formula  symmetry  case  functional  remark  result
Si₃C  R3m  -  LDA (VWN)  -  DOS near EF (about ±0.2 eV) 0.231 states/eV per atom; mean magnitude of the group velocity on the Fermi surface 8.201 10⁵ m/s
Sb₂AsPF  C2/m  +2% (001) biaxial strain, out-of-plane dimension fixed  PBE+D3(BJ)  -  mean nearest-neighbour distance 2.373 Å; shortest As–neighbor distance in the first coordination shell 2.482 Å; distance from As to its farthest first-shell neighbor 2.734 Å
NbZn₂  Fd-3m  -  DFT (PBE)  -  calculated band gap 0.00 eV
Ca₂TiVO₆  P4/mmm  -  SevenNet-l3i5 (machine-learned potential)  -  C44 77.75 GPa; Poisson's ratio (Hill) 0.319; longitudinal acoustic velocity (polycrystalline average) 8.221 km/s; transverse acoustic velocity vT in polycrystalline form 4.240 km/s; ΘD (elastic) 624.7 K
Sr₂PbHf₃O₉  P4/mmm  +1.2% [100]/[001] shear strain  DFT (PBE)  -  mean nearest-neighbour distance 2.236 Å; shortest Hf–neighbor distance in the first coordination shell 2.065 Å; distance from Hf to its farthest first-shell neighbor 2.082 Å
Cs2HgO2  I4/mmm  +2% biaxial strain in the (001) plane  DFT (PBE)  -  E(ε) − E(0) 1.427 meV atom⁻¹; average in-plane stress (tensile positive) 0.467 GPa
Ti₂SnO  Cmmm  -  DFT (PBEsol)  -  calculated band gap 0.00 eV
Ti3MoS7Se  P3m1  -  PBE+D3(BJ)  -  DOS near EF (about ±0.4 eV) 0.338 states/eV per atom
KGaSTe  R3m  -  HSE06@PBE  -  calculated minimum direct energy gap 1.648 eV
CrNbN₂  P-6m2  FM state  PW91  -  magnetization M 0.18 μB/atom
ordered InP₀.₅As₀.₅  P-4m2  +0.75% isotropic strain within the (001) plane  DFT (PBEsol)  without LO-TO splitting  maximum zone-center phonon frequency (no LO-TO splitting) 296 cm-1
LaSb2As3  P-6m2  -  revPBE  -  calculated band gap 0.00 eV